Relaxed structures from a DFT study of an ordered monolayer of the phosphonic acid C4H11O3P (R-PO(OH)2 → RPO3H* + H*, R = butyl, H* on a surface anion) on bare RuO2(110)

They can include metastable forms, forms that only their symmetry keeps from distorting, and reference structures, such as a clean host or a free molecule. Many lattices were held, and may come from another functional. Learned potentials proposed many of the starting structures, and made any amorphous part.

A slab (8 C, 22 H, 30 O, 2 P and 12 Ru atoms), relaxed in rev-vdW-DF2 with the first 12 atoms held:
74
Lattice="5.1393 -3.4846 0 3.544 5.2269 0 0 0 36" pbc="T T F"
O 2.57 -1.742 1
O 0 0 1
Ru 3.855 -2.614 2.229
O 4.937 -1.017 2.229
Ru 1.285 -0.871 2.229
O 2.367 0.725 2.229
Ru 4.342 0.871 2.229
O 6.316 1.017 2.229
Ru 1.772 2.613 2.229
O 3.747 2.759 2.229
O 2.57 -1.742 3.457
O 0 0 3.457
O 6.909 -0.871 4.148
O 4.344 0.868 4.148
Ru 5.137 -3.484 5.405
O 4.539 -1.601 5.398
Ru 5.627 0 5.384
O 1.968 0.142 5.391
O 6.71 1.603 5.397
Ru 3.057 1.741 5.38
O 4.14 3.345 5.391
Ru 6.109 3.486 5.402
O 4.328 0.874 6.638
O 1.787 2.606 6.625
O 0.007 -0.005 7.345
O 6.092 3.497 7.34
O 4.929 -1.039 8.505
O 6.348 1.017 8.512
Ru 3.847 -2.605 8.553
O 2.398 0.728 8.624
Ru 4.379 0.849 8.579
Ru 1.765 2.599 8.553
O 3.733 2.726 8.629
Ru 4.827 4.35 8.585
O 2.576 -1.733 9.775
O 8.645 1.755 9.823
O 6.699 -0.902 10.548
O 4.689 0.76 10.63
H 8.186 1.458 10.668
H 2.491 -1.475 10.841
P 5.945 0.16 11.404
H 4.158 1.898 11.669
O 6.901 1.294 11.805
O 2.152 -0.983 12.031
H 4.718 -1.546 12.499
O 3.88 2.433 12.484
C 5.233 -0.641 12.86
H 7.97 1.234 12.866
P 4.727 3.649 13.025
H 4.436 0.048 13.194
O 3.635 4.668 13.52
H 1.746 1.723 13.705
C 6.191 -0.965 14.016
H 6.35 2.426 14.185
H 6.812 -0.085 14.256
C 5.59 3.155 14.514
H 2.594 -1.179 14.861
H 4.785 -2.246 15.032
C 5.43 -1.391 15.274
H 4.14 1.725 15.255
H 4.765 -0.565 15.591
C 4.731 2.576 15.638
H 4.002 3.335 15.974
H 1.859 0.86 16.146
C 1.208 1.704 16.431
H 6.336 1.388 16.46
H 1.861 2.537 16.734
C 5.589 2.119 16.821
H 6.167 2.982 17.202
H 5.767 -2.09 17.316
H 4.207 0.623 17.607
C 4.769 1.506 17.954
H 4.038 2.228 18.352
H 5.412 1.185 18.788

A slab (8 C, 22 H, 30 O, 2 P and 12 Ru atoms), relaxed in rev-vdW-DF2 with the first 12 atoms held:
74
Lattice="5.1393 -3.4846 0 3.544 5.2269 0 0 0 36" pbc="T T F"
O 2.57 -1.742 1
O 0 0 1
Ru 3.855 -2.614 2.229
O 4.937 -1.017 2.229
Ru 1.285 -0.871 2.229
O 2.367 0.725 2.229
Ru 4.342 0.871 2.229
O 6.316 1.017 2.229
Ru 1.772 2.613 2.229
O 3.747 2.759 2.229
O 2.57 -1.742 3.457
O 0 0 3.457
O 4.342 0.879 4.145
O 1.779 2.619 4.145
Ru 2.578 -1.738 5.405
O 4.547 -1.597 5.385
Ru 0.005 0.005 5.408
Ru 5.629 0.006 5.375
O 1.976 0.144 5.393
O 6.718 1.605 5.395
Ru 3.059 1.747 5.379
O 4.147 3.349 5.403
O 6.896 -0.861 6.618
O 4.357 0.871 6.631
O 2.604 -1.735 7.343
O 5.141 -3.457 7.35
Ru 6.927 -0.837 8.546
O 2.344 0.743 8.521
O 3.765 2.799 8.482
Ru 3.866 -2.59 8.592
O 4.959 -0.964 8.638
Ru 1.3 -0.863 8.557
Ru 4.314 0.913 8.569
O 6.293 1.034 8.611
O 0.048 0.007 9.823
O 6.106 3.479 9.795
O 2.034 2.705 10.527
O 4.024 1.039 10.617
H 0.545 0.321 10.65
H 6.11 3.235 10.848
P 2.749 1.615 11.38
H 4.521 -0.167 11.507
O 1.789 0.469 11.726
O 4.871 -0.853 12.172
O 6.337 2.816 12.161
H 3.936 3.28 12.593
H 0.66 0.463 12.777
C 3.397 2.365 12.885
P 3.956 -1.867 12.952
H 4.175 1.663 13.237
O 4.98 -2.983 13.401
H 6.845 -0.018 13.67
C 2.358 2.633 13.979
H 1.708 1.753 14.105
H 2.57 -0.441 14.239
C 3.445 -1.068 14.487
H 4.27 -0.389 14.771
H 5.889 2.495 15.338
C 2.995 2.939 15.335
H 3.57 3.879 15.269
C 3.128 -2.016 15.646
H 3.718 2.139 15.584
H 4.024 -2.615 15.885
H 6.338 0.32 16.225
C 7.088 -0.456 16.447
H 1.785 -0.64 16.636
H 1.414 2.069 16.559
C 2.669 -1.254 16.892
H 3.462 -0.542 17.189
H 2.405 3.274 17.42
H 5.071 2.349 17.798
C 5.88 3.049 18.063
H 6.757 2.448 18.354
H 5.554 3.619 18.946

A slab (8 C, 22 H, 30 O, 2 P and 12 Ru atoms), relaxed in rev-vdW-DF2 with the first 12 atoms held:
74
Lattice="0.9744 6.9692 0 -5.1393 3.4846 0 0 0 36" pbc="T T F"
O 0 0 1
O -2.569 1.742 1
Ru -1.285 0.871 2.229
O -0.202 2.467 2.229
Ru -3.854 2.613 2.229
O -2.772 4.21 2.229
Ru -0.797 4.356 2.229
Ru -3.367 6.098 2.229
O -1.393 6.244 2.229
O -3.962 7.986 2.229
O 0 0 3.457
O -2.569 1.742 3.457
O -0.792 4.357 4.148
O -3.367 6.103 4.147
Ru -2.566 1.746 5.403
O -0.596 1.886 5.39
Ru -5.138 3.49 5.401
O -3.166 3.628 5.398
Ru -2.08 5.23 5.38
O -0.995 6.831 5.391
Ru -4.649 6.972 5.385
O -3.564 8.574 5.397
O -0.81 4.364 6.633
O -3.354 6.088 6.634
O -0.012 0.009 7.34
O -2.559 1.736 7.342
O -0.209 2.454 8.523
Ru -3.856 2.621 8.545
O -3.947 7.996 8.492
O -2.755 4.224 8.622
Ru -0.777 4.346 8.57
Ru -3.378 6.105 8.57
O -1.402 6.227 8.629
Ru -0.319 7.829 8.58
O -5.122 3.482 9.784
O -1.62 8.722 9.797
O -0.543 4.274 10.565
O -3.535 6.248 10.594
H -2.542 2.141 10.717
H -4.763 3.633 10.727
P 0.351 3.292 11.411
O -3.584 3.239 11.74
O -0.475 2.113 11.917
H -2.496 5.471 12.01
H -4.331 8.796 12.494
H -2.98 7.692 12.606
C -4.069 7.763 12.757
O -2.386 5.128 12.94
H -1.388 2.417 13.008
P -3.116 3.712 13.094
O -2.085 2.726 13.739
H 0.072 1.191 13.968
C -4.414 7.458 14.231
H -4.052 9.916 14.219
H 0.246 2.994 14.338
C -4.423 3.86 14.318
H -0.04 4.692 14.579
H -2.557 6.621 14.937
H -2.555 8.364 14.919
C -3.189 7.499 15.156
C -4.023 4.046 15.785
H -3.351 4.911 15.901
H -3.453 3.168 16.131
H -0.64 1.688 16.368
H 0.118 6.914 16.423
C -3.575 7.534 16.634
C -0.132 0.749 16.656
H -4.228 6.693 16.906
H -4.127 8.455 16.875
H -2.685 7.495 17.285
C -4.965 4.23 18.153
H -4.25 5.025 18.419
H -4.521 3.27 18.462
H -0.737 0.902 18.75

A slab (8 C, 22 H, 30 O, 2 P and 12 Ru atoms), relaxed in rev-vdW-DF2 with the first 12 atoms held:
74
Lattice="5.1393 -3.4846 0 3.544 5.2269 0 0 0 36" pbc="T T F"
O 2.57 -1.742 1
O 0 0 1
Ru 3.855 -2.614 2.229
O 4.937 -1.017 2.229
Ru 1.285 -0.871 2.229
O 2.367 0.725 2.229
Ru 4.342 0.871 2.229
O 6.316 1.017 2.229
Ru 1.772 2.613 2.229
O 3.747 2.759 2.229
O 2.57 -1.742 3.457
O 0 0 3.457
O 4.351 0.89 4.145
O 1.787 2.63 4.144
Ru 2.582 -1.726 5.404
O 4.553 -1.589 5.367
Ru 0.01 0.014 5.4
Ru 5.634 0.012 5.372
O 1.979 0.156 5.373
O 6.722 1.616 5.409
Ru 3.066 1.753 5.377
O 4.154 3.357 5.413
O 6.898 -0.864 6.616
O 4.356 0.865 6.624
O 5.179 -3.415 7.329
O 2.642 -1.663 7.351
O 3.799 2.83 8.438
Ru 1.835 2.672 8.536
Ru 3.9 -2.552 8.598
Ru 1.33 -0.819 8.582
O 2.389 0.786 8.594
Ru 4.367 0.945 8.556
O 6.344 1.057 8.566
O 5.011 -0.936 8.679
O 2.593 -1.709 9.718
O 3.54 5.216 9.927
H 3.069 4.515 10.452
O 4.247 1.161 10.625
O 2.242 2.809 10.58
H 6.336 3.118 11.241
H 4.673 -0.125 11.439
P 3.009 1.744 11.4
O 2.181 0.478 11.777
O 5.059 -0.869 12.01
O 6.586 2.73 12.15
H 1.297 0.525 12.367
H 4.106 3.443 12.681
P 4.303 -1.914 12.891
C 3.615 2.489 12.921
O 5.29 -3.006 13.238
H 4.408 1.801 13.27
H 7.01 0.02 13.703
C 2.547 2.686 14.005
H 2.863 -0.454 14.107
H 1.927 1.779 14.1
C 3.731 -1.077 14.385
H 4.55 -0.393 14.674
H 6.138 2.52 15.254
H 3.713 3.948 15.315
C 3.162 2.992 15.37
C 3.391 -2.003 15.554
H 3.906 2.209 15.612
H 4.274 -2.617 15.804
H 6.486 0.322 16.27
H 2.07 -0.59 16.52
C 2.11 3.039 16.478
H 1.592 2.069 16.568
C 2.942 -1.216 16.788
H 3.746 -0.513 17.077
H 2.558 3.273 17.458
H 5.317 2.419 17.716
C 6.137 3.111 17.972
H 7.003 2.5 18.275
H 2.274 -1.528 18.846

A slab (8 C, 22 H, 42 O, 2 P and 18 Ru atoms), relaxed in rev-vdW-DF2 with the first 18 atoms held:
92
Lattice="-1.5952 8.7116 0 -6.1137 -3.4846 0 0 0 36" pbc="T T F"
O 0 0 1
O -2.569 1.742 1
O -5.139 3.484 1
O -6.316 -1.017 2.229
Ru -4.341 -0.871 2.229
O -2.367 -0.726 2.229
Ru -1.285 0.871 2.229
O -4.937 1.017 2.229
Ru -3.854 2.613 2.229
O -2.772 4.21 2.229
Ru -6.424 4.356 2.229
Ru -0.797 4.356 2.229
O -5.341 5.952 2.229
Ru -3.367 6.098 2.229
O -1.393 6.244 2.229
O 0 0 3.457
O -2.569 1.742 3.457
O -5.139 3.484 3.457
O -4.337 -0.868 4.144
O -6.907 0.877 4.146
O -3.362 6.105 4.147
Ru -6.109 -3.479 5.407
Ru -3.054 -1.737 5.378
O -1.966 -0.137 5.395
Ru -5.621 0.003 5.376
O -4.538 1.606 5.393
Ru -2.566 1.748 5.4
O -0.597 1.888 5.39
O -7.107 3.348 5.396
Ru -5.135 3.492 5.402
O -3.165 3.631 5.385
Ru -2.079 5.23 5.378
O -5.735 5.373 5.389
O -4.34 -0.877 6.627
O -6.903 0.867 6.621
O -3.373 6.108 6.626
O -2.562 1.735 7.329
O -5.137 3.513 7.334
O -6.089 -3.457 7.359
O -4.954 1.025 8.543
Ru -3.868 2.594 8.538
O -2.778 4.192 8.52
O -1.365 6.272 8.513
O -6.305 -0.984 8.602
Ru -4.327 -0.851 8.555
O -2.348 -0.735 8.582
Ru -1.261 0.871 8.588
Ru -6.418 4.396 8.601
Ru -0.807 4.377 8.553
O -5.301 5.982 8.638
Ru -3.324 6.097 8.555
O -6.102 -3.454 9.778
O -2.584 1.753 9.81
O -5.119 3.467 9.83
O -4.285 -0.643 10.564
O -0.931 4.52 10.585
O -3.091 5.976 10.627
H -2.534 2.306 10.66
H -4.635 3.704 10.68
H -6.085 -2.75 11.078
P -2.255 4.824 11.351
O -3.129 3.584 11.542
H -4.313 6.217 11.491
O -6.002 -2.082 11.884
P -4.603 -1.377 11.857
O -5.116 6.232 12.143
H -2.718 0.701 12.532
H -6.093 3.009 12.615
H -1.404 7.543 12.671
H -5.275 0.633 12.852
C -1.845 5.44 12.993
C -7.051 3.176 13.141
C -4.6 -0.176 13.184
C -3.194 0.369 13.473
H -1.412 4.566 13.514
H -2.823 5.622 13.476
H -2.562 -0.444 13.876
H -1.26 2.274 13.924
H -3.785 2.374 13.991
H -5.04 -0.642 14.083
H -4.942 4.577 14.374
C -3.228 1.541 14.456
H -6.392 5.584 14.538
C -6.789 3.446 14.629
C -1.824 2.01 14.832
C -5.907 4.663 14.897
H -6.325 2.546 15.075
H -1.647 7.056 15.144
H -1.263 1.213 15.35
H -3.786 1.246 15.364
H -1.855 2.888 15.496
H -5.708 4.779 15.974

A slab (8 C, 22 H, 42 O, 2 P and 18 Ru atoms), relaxed in rev-vdW-DF2 with the first 18 atoms held:
92
Lattice="7.7089 -5.2269 0 3.544 5.2269 0 0 0 36" pbc="T T F"
O 5.139 -3.485 1
O 2.57 -1.742 1
O 0 0 1
Ru 6.424 -4.356 2.229
O 7.507 -2.76 2.229
Ru 3.855 -2.614 2.229
O 4.937 -1.017 2.229
Ru 1.285 -0.871 2.229
Ru 6.911 -0.871 2.229
O 8.886 -0.725 2.229
O 2.367 0.725 2.229
Ru 4.342 0.871 2.229
O 6.316 1.017 2.229
Ru 1.772 2.613 2.229
O 3.747 2.759 2.229
O 5.139 -3.485 3.457
O 2.57 -1.742 3.457
O 0 0 3.457
O 6.92 -0.854 4.147
O 4.356 0.885 4.143
O 1.784 2.629 4.145
Ru 5.147 -3.468 5.401
O 7.12 -3.333 5.377
Ru 2.579 -1.725 5.404
Ru 8.203 -1.731 5.373
O 4.547 -1.584 5.373
O 9.293 -0.128 5.411
Ru 0.013 0.012 5.4
Ru 5.63 0.014 5.38
O 1.982 0.157 5.368
O 6.719 1.617 5.413
Ru 3.073 1.75 5.375
O 4.151 3.355 5.403
O 6.905 -0.859 6.616
O 4.346 0.881 6.641
O 1.787 2.598 6.61
O 5.163 -3.389 7.349
O 2.614 -1.668 7.343
O 0.055 0.065 7.327
O 8.933 -0.661 8.428
Ru 6.981 -0.832 8.536
Ru 1.832 2.691 8.521
O 3.799 2.827 8.531
Ru 6.441 -4.286 8.565
O 7.578 -2.719 8.58
Ru 3.894 -2.555 8.621
Ru 1.33 -0.802 8.578
Ru 4.392 0.941 8.594
O 6.36 1.043 8.56
O 5 -0.936 8.657
O 2.413 0.804 8.659
O 5.173 -3.456 9.683
O 2.565 -1.698 9.85
O 11.225 0.013 9.952
H 10.715 -0.735 10.385
O 9.593 -2.061 10.614
O 7.241 -0.961 10.602
O 4.503 1.101 10.586
H 2.62 -1.194 10.776
H 7.809 -4.058 11.027
H 5.817 -1.055 11.328
P 8.248 -1.886 11.367
O 7.634 -3.293 11.677
O 4.939 -1.114 11.821
P 4.101 0.243 11.814
O 2.646 -0.174 11.871
H 8.342 0.912 12.393
H 4.214 3.145 12.495
C 8.368 -1.181 13.01
H 9.914 0.338 12.955
C 8.832 0.268 13.147
H 5.81 1.2 13.073
C 4.715 1.167 13.236
H 7.333 -1.29 13.386
C 4.191 2.589 13.449
H 8.987 -1.867 13.612
H 1 0.123 13.827
H 3.137 2.541 13.775
H 5.189 -2.331 14.048
H 4.542 0.537 14.127
H 6.07 3.381 14.13
C 5.027 3.338 14.492
C 8.527 0.789 14.557
H 7.432 0.789 14.71
H 6.646 -3.056 14.775
C 5.545 -3.041 14.813
C 0.982 -0.469 14.756
H 3.496 4.75 15.149
H 8.935 0.081 15.302
H 5.04 2.76 15.435
H 1.614 0.045 15.498
H 5.246 -2.664 15.803

A slab (8 C, 22 H, 42 O, 2 P and 18 Ru atoms), relaxed in rev-vdW-DF2 with the first 18 atoms held:
92
Lattice="-1.5952 8.7116 0 -6.1137 -3.4846 0 0 0 36" pbc="T T F"
O 0 0 1
O -2.569 1.742 1
O -5.139 3.484 1
O -6.316 -1.017 2.229
Ru -4.341 -0.871 2.229
O -2.367 -0.726 2.229
Ru -1.285 0.871 2.229
O -4.937 1.017 2.229
Ru -3.854 2.613 2.229
O -2.772 4.21 2.229
Ru -6.424 4.356 2.229
Ru -0.797 4.356 2.229
O -5.341 5.952 2.229
Ru -3.367 6.098 2.229
O -1.393 6.244 2.229
O 0 0 3.457
O -2.569 1.742 3.457
O -5.139 3.484 3.457
O -4.349 -0.885 4.143
O -0.807 4.344 4.146
O -3.377 6.084 4.146
O -1.978 -0.153 5.375
Ru -5.631 -0.012 5.375
O -4.548 1.59 5.374
Ru -2.579 1.729 5.404
O -0.606 1.875 5.402
O -7.119 3.336 5.381
Ru -5.147 3.474 5.398
O -3.175 3.614 5.405
Ru -2.087 5.22 5.377
O -5.749 5.36 5.407
Ru -4.66 6.96 5.377
Ru -1.606 8.703 5.405
O -4.333 -0.866 6.628
O -6.906 0.859 6.616
O -3.384 6.098 6.624
O -2.62 1.669 7.337
O -5.166 3.429 7.333
O -1.637 8.678 7.341
O -6.363 -1.061 8.516
O -2.809 4.148 8.486
Ru -0.845 4.3 8.54
O -5.332 5.908 8.548
Ru -3.359 6.04 8.548
O -1.397 6.207 8.547
Ru -4.381 -0.934 8.563
Ru -1.334 0.826 8.582
O -4.987 0.942 8.638
Ru -3.905 2.562 8.587
Ru -6.422 4.321 8.56
O -2.401 -0.793 8.664
O -5.184 3.437 9.746
O -2.625 1.698 9.824
O -6.09 -3.46 9.868
H -5.624 -2.752 10.396
O -4.653 -1.246 10.569
O -1.061 4.269 10.591
O -3.072 5.912 10.625
H -3.003 1.257 10.746
H -6.108 3.164 11.002
P -1.785 5.394 11.36
O -6.877 3.069 11.669
H -4.028 6.601 11.666
P -4.101 -0.703 11.92
O -3.594 0.725 11.854
O -4.59 6.992 12.418
H -4.319 4.265 12.455
H -0.144 0.693 12.585
H -6.241 -0.271 12.748
H -3.185 2.935 12.721
C -2.323 4.917 13.003
C -5.402 -0.861 13.146
C -3.486 3.928 13.096
C -5.851 -2.289 13.482
H -1.433 4.553 13.543
H -2.596 5.875 13.481
H -6.574 5.828 13.807
H -5.036 -0.352 14.056
H -5.985 3.126 14.099
H -1.629 -0.775 14.2
H -1.698 1.732 14.213
H -4.81 1.824 14.372
C -3.971 3.819 14.545
C -0.803 1.2 14.583
C -5.119 2.826 14.71
H -4.286 4.822 14.891
C -1.197 -0.204 15.036
H -3.123 3.523 15.191
H -0.425 1.781 15.446
H -1.917 7.954 15.417
H -1.948 -0.169 15.841
H -5.443 2.752 15.76

A slab (4 C, 11 H, 27 O, 1 P and 12 Ru atoms), relaxed in rev-vdW-DF2 with the first 12 atoms held:
55
Lattice="5.1393 -3.4846 0 3.544 5.2269 0 0 0 36" pbc="T T F"
O 2.57 -1.742 1
O 0 0 1
Ru 3.855 -2.614 2.229
O 4.937 -1.017 2.229
Ru 1.285 -0.871 2.229
O 2.367 0.725 2.229
Ru 4.342 0.871 2.229
O 6.316 1.017 2.229
Ru 1.772 2.613 2.229
O 3.747 2.759 2.229
O 2.57 -1.742 3.457
O 0 0 3.457
O 6.918 -0.855 4.145
O 4.356 0.886 4.143
Ru 2.578 -1.729 5.398
O 4.547 -1.589 5.379
Ru 0.012 0.013 5.398
Ru 5.635 0.008 5.378
O 1.984 0.152 5.367
O 6.721 1.614 5.412
Ru 3.062 1.754 5.372
O 4.151 3.354 5.402
O 4.324 0.877 6.614
O 1.787 2.607 6.627
O 2.599 -1.681 7.332
O 0.075 0.06 7.347
O 6.357 1.071 8.443
Ru 4.393 0.932 8.53
Ru 3.897 -2.583 8.575
O 4.942 -0.955 8.587
Ru 1.326 -0.819 8.621
Ru 6.925 -0.813 8.568
O 3.762 2.795 8.585
O 2.438 0.798 8.68
O 5.159 -3.446 9.677
O 6.128 3.454 10.012
H 5.626 2.686 10.419
O 6.74 -0.648 10.603
O 4.818 1.116 10.605
H 3.675 -1.262 11.071
P 5.53 -0.051 11.362
O 4.441 -1.125 11.726
H 7.567 1.856 12.101
H 3.501 3.079 12.135
H 1.409 -0.078 12.151
C 6.103 0.498 12.975
C 7.467 1.202 12.98
C 3.53 3.742 13.016
H 2.175 -1.374 13.106
C 1.301 -0.706 13.051
H 5.3 1.151 13.359
H 6.114 -0.403 13.615
H 1.343 -0.038 13.93
H 7.51 1.873 13.857
H 3.452 3.088 13.907

A slab (4 C, 11 H, 27 O, 1 P and 12 Ru atoms), relaxed in rev-vdW-DF2 with the first 12 atoms held:
55
Lattice="0.9744 6.9692 0 -5.1393 3.4846 0 0 0 36" pbc="T T F"
O 0 0 1
O -2.569 1.742 1
Ru -1.285 0.871 2.229
O -0.202 2.467 2.229
Ru -3.854 2.613 2.229
O -2.772 4.21 2.229
Ru -0.797 4.356 2.229
Ru -3.367 6.098 2.229
O -1.393 6.244 2.229
O -3.962 7.986 2.229
O 0 0 3.457
O -2.569 1.742 3.457
O -0.785 4.369 4.149
O -3.361 6.114 4.15
Ru -2.56 1.755 5.399
O -0.589 1.892 5.375
Ru -5.128 3.496 5.39
O -3.159 3.638 5.373
Ru -2.076 5.239 5.382
O -0.988 6.84 5.405
Ru -4.646 6.977 5.387
O -3.558 8.58 5.401
O -0.818 4.356 6.629
O -3.351 6.098 6.639
O -2.53 1.805 7.344
O -5.103 3.529 7.313
O -3.938 8.043 8.47
Ru -1.268 0.885 8.565
O -0.184 2.504 8.579
Ru -3.819 2.662 8.581
Ru -0.769 4.399 8.559
Ru -3.366 6.158 8.581
O -1.392 6.268 8.592
O -2.745 4.286 8.683
O -2.51 1.803 9.699
O 0.961 6.936 9.921
H 0.485 6.225 10.427
O -0.419 4.554 10.63
O -3.557 6.369 10.634
H -1.491 2.123 10.911
P 0.304 3.377 11.357
O -0.75 2.224 11.595
H -2.693 9.085 11.716
H -2.5 4.082 12.651
H -4.246 4.353 12.798
C -2.735 9.232 12.809
H 0.248 5.957 12.898
C -3.416 3.722 13.144
C -4.429 7.324 13.06
H -1.954 8.571 13.228
C -4.102 8.797 13.328
H -3.59 6.675 13.365
H -0.171 3.528 13.643
H -3.307 3.865 14.234
H -4.143 8.955 14.421

A slab (4 C, 11 H, 27 O, 1 P and 12 Ru atoms), relaxed in rev-vdW-DF2 with the first 12 atoms held:
55
Lattice="5.1393 -3.4846 0 3.544 5.2269 0 0 0 36" pbc="T T F"
O 2.57 -1.742 1
O 0 0 1
Ru 3.855 -2.614 2.229
O 4.937 -1.017 2.229
Ru 1.285 -0.871 2.229
O 2.367 0.725 2.229
Ru 4.342 0.871 2.229
O 6.316 1.017 2.229
Ru 1.772 2.613 2.229
O 3.747 2.759 2.229
O 2.57 -1.742 3.457
O 0 0 3.457
O 6.908 -0.871 4.146
O 4.345 0.869 4.147
O 4.541 -1.603 5.398
Ru 0.005 0 5.399
Ru 5.626 0.001 5.381
O 1.974 0.141 5.389
O 6.716 1.6 5.392
Ru 3.059 1.743 5.376
O 4.142 3.344 5.381
Ru 6.113 3.483 5.401
O 4.327 0.879 6.626
O 1.79 2.613 6.625
O 3.558 5.211 7.326
O 6.084 3.477 7.351
O 4.917 -1.03 8.503
O 6.326 1.017 8.522
Ru 6.88 -0.867 8.552
O 2.373 0.751 8.624
Ru 4.351 0.874 8.563
Ru 7.381 2.605 8.56
O 3.707 2.745 8.64
Ru 4.829 4.346 8.605
O 2.607 -1.715 9.729
O 8.657 1.72 9.915
H 5.49 -2.881 10.573
O 6.56 -0.867 10.612
O 4.617 0.896 10.607
H 3.5 -1.431 11.005
P 5.346 -0.247 11.352
O 4.271 -1.373 11.678
H 3.315 2.895 12.093
H 7.365 1.667 12.249
H 1.274 -0.32 12.402
C 5.884 0.263 12.991
C 3.309 3.457 13.041
C 7.26 0.939 13.067
H 5.493 3.491 13.222
C 4.641 4.187 13.22
H 5.082 0.926 13.36
H 5.854 -0.65 13.613
H 3.182 2.713 13.852
H 7.298 1.53 14.001
H 1.121 -0.473 14.167
